DFT results

monoclinic Pt6Cu5P (C2/m) | r²SCAN | total DOS at the Fermi energy calculated with SOC 0.37 per eV per atom | spin-orbit-corrected cohesive energy E_coh 4.68 eV/atom
tetragonal FeCoZn2 (P4mm) | r²SCAN | formation energy from the elements -0.04 eV/atom
cubic Sr2RhCuZn6 (Fm-3m) | r²SCAN | formation energy from the elements -0.22 eV/atom
trigonal La2Pd3PtSn2 (P3m1) | r²SCAN | total DOS at the Fermi energy calculated with SOC 0.60 per eV per atom
monoclinic Y5As2O10Br (C2/m) | r²SCAN shifted to the HSE06 gap | E_onset (direct absorption, α = 1/μm) 4.26 eV | calculated onset energy in excess of the band gap Eg 0.14 eV | E_onset (direct absorption, α = 10/μm) 4.35 eV | absorption coefficient at 589 nm from direct transitions 0.00 per μm | ideal solar cell efficiency for a 0.5 μm thick absorber with direct absorption only 0.0 %
trigonal Rb2W3O9(TeO3) (P31c) | r²SCAN | electron mass m* in the basal (ab) plane 2.5 m_e
tetragonal CaPt5As (P4/mmm) | r²SCAN | shortest Pt–As bond length 2.52 Å | shortest Ca–Pt bond length 2.84 Å
monoclinic Rb3Cu2CoF9 (Cm) | r²SCAN+U | cell volume per atom 13.9 Å3/atom
Ni3IrGa (P21/c) | r²SCAN | shortest Ni–Ga bond length 2.48 Å | nearest-neighbour Ni–Ni distance 2.52 Å | shortest Ni–Ir bond length 2.53 Å
monoclinic Rb2Au2UTe4 (C2/m) | HSE06 | calculated direct band gap 1.42 eV
La2ZnIn (P4/mmm) | r²SCAN | magnitude of the Zn quadrupole coupling constant 5.92 MHz | position of the highest-frequency peak in the zinc NQR spectrum 1.78 MHz | In-site Vzz -6.15 ×10²¹ V/m² | In quadrupolar asymmetry parameter ηQ 0.00 | magnitude of the In quadrupole coupling constant 115 MHz | position of the highest-frequency peak in the indium NQR spectrum 19.1 MHz
tetragonal Ta3W2Mo (P4/mmm) | r²SCAN | bare intraband plasma frequency ħω_p 7.61 eV | lowest principal unscreened plasma frequency 7.12 eV | lowest-energy plasmon 15.11 eV | negative of the ratio of the real to the imaginary part of the permittivity at 633 nm 0.21 | solar absorptance at zero transmittance 35 % | visible transmittance T_vis at a film thickness of 10 nm 28 %